First-principles data

According to r²SCAN on HSE06 geometries, a Sr–Nb defect pair (Sr_Hf–Nb_Hf) in m-HfO2 (charge -2, spin 1/2, about C1 symmetry, nucleus: Nb with 7 O at 1.93 to 2.32 Å, part of the defect and with the most spin) has a spin density integrated over the atom's Voronoi cell of 0.729 electrons.
At the HSE06 level, Cd at the Ti position (Cd_Ti) in antiferrodistortive SrTiO3 (N↑ − N↓ equivalent to 0 μB at q = 0 and 1 μB at q = -1) (remark: one charge is never the lowest (negative U); one vibration describes it poorly; depends on the cell's size; may include a distortion of the host itself; such values missed their lab check) shows an effective phonon frequency ħΩ for charge state 0 in the 0/-1 configuration coordinate diagram of 66 meV and an effective phonon frequency ħΩ for charge state -1 in the 0/-1 configuration coordinate diagram of 33 meV.